Calculated properties

Formula, Case, Method, Remark, "E_B(Ru 3d5/2) (E_F = 0, calibrated to one experimental line) [eV]", Ru 3d5/2 relative binding energy (substrate line set to zero) [eV]
Ru(0001) (clean surface), "surface Ru atom (bonded to 9 Ru, and to 2 C and Ru of the adsorbate; 0.2 Å above the adsorbate-free surface's top heavy atom; one of 2 alike) beside intact adsorbed tricarbonyl(1,3-cyclohexadiene)ruthenium, adsorbed at a surface density of 0.99 × 10¹⁴ per cm²", RPBE ΔSCF on r²SCAN+rVV10 geometries, "its lab check passed, but had no case like this; at best metastable, as a reacted form is lower", 279.71, -0.29